[GGA-PBEsol] Nb2Fe3Co (R-3m): bulk modulus B = 240 GPa
[GGA-PBEsol] TaAs (I4_1md), under 8 GPa pressure: bulk modulus B = 225 GPa
[rev-vdW-DF2] BaCuGe3 (I4mm): bulk modulus B = 56 GPa
[SG4] LiCuS (F-43m): bulk modulus B = 78 GPa
[r²SCAN] In2SnBr2I2 (C2/m): bulk modulus B = 15 GPa
[HSE] LaIrGe (P4/nmm): bulk modulus B = 68 GPa
[GGA-PBEsol] BaCaSn3O8 (Cm): bulk modulus B = 104 GPa
[MACE-MPA-0 (machine-learned potential)] MgCr2SnO6 (R3): bulk modulus B = 183 GPa
[r²SCAN] SrAg2GaGe (I4mm): bulk modulus B = 67 GPa
[SevenNet-0 (machine-learned potential)] SrCdIn2Sn (I4mm): bulk modulus B = 32 GPa
[HSE] Y2Rh2Cu (Immm): bulk modulus B = 112 GPa
[MACE-MPA-0 (machine-learned potential)] Zr2In (P63/mmc): bulk modulus B = 98 GPa
[PET-OMAD-S (machine-learned potential)] W3Al (Pm-3n): bulk modulus B = 247 GPa
[GGA-PBEsol] SrCaN2H (P-1): bulk modulus B = 44 GPa
[SevenNet-0 (machine-learned potential)] Mg2InSbN4 (Pmn21): bulk modulus B = 119 GPa
[GGA-PBEsol] ZrTi2Co6Sn3 (Immm): bulk modulus B = 181 GPa
[PET-OMat-S (machine-learned potential)] Si5Ge3Sn2 (R3m): bulk modulus B = 62 GPa
[SevenNet-l3i5+D3(BJ) (machine-learned potential)] PN2F5 (P1) (remark: doubtful: it relaxed to a cell whose proportions differ from the given one's by over 8%): bulk modulus B = 6 GPa
[PET-MAD-S 1.6+D3(BJ) (machine-learned potential)] Rb2Na2HgP2 (R-3m): bulk modulus B = 19 GPa
[MACE-MPA-0+D3(BJ) (machine-learned potential)] Cs2NaIrCl6 (Fm-3m): bulk modulus B = 25 GPa
[SevenNet-0 (machine-learned potential)] RbYIn2Cl6 (R3): bulk modulus B = 17 GPa
[PET-OMat-S (machine-learned potential)] Li2CaSe2 (P-3m1): bulk modulus B = 40 GPa
[PET-OMAD-S (machine-learned potential)] RbCu3SSe (P3m1): bulk modulus B = 17 GPa
[GGA-PBEsol] ZrTi3Zn2N2 (Pm): bulk modulus B = 143 GPa
[MACE-MPA-0 (machine-learned potential)] Ga2BNP2 (Cm): bulk modulus B = 81 GPa
[PET-OMAD-S (machine-learned potential)] NaHSe (P2_1/m): bulk modulus B = 20 GPa
[MACE-MPA-0 (machine-learned potential)] RuWO5 (Amm2): bulk modulus B = 161 GPa
[PET-OMat-S (machine-learned potential)] AgSiAs (R3m): bulk modulus B = 56 GPa
[PET-OMat-S (machine-learned potential)] MgAg2GeS4 (P-42m): bulk modulus B = 54 GPa
[GGA-PBEsol] CaSnSeO6 (P312): bulk modulus B = 108 GPa
[r²SCAN] Cd2Sn2BiAs3 (C2): bulk modulus B = 48 GPa
[HSE] MgSc3Pt2 (P4/mmm): bulk modulus B = 90 GPa